With GGA-PBEsol, we obtain for a neutral Se vacancy in stannite Cu2CdSnSe4 (I-42m) (32-atom cell) an avg. 1NN radial relaxation around the defect (+ outward, − inward) of 0.427 Å and a max. displacement of host atoms of 1.062 Å. With GGA-PBEsol, we obtain for Li₂AgAl (110) (F4̄3m, #216) (slab thickness = 8.8 Å) a WF of 3.96 eV.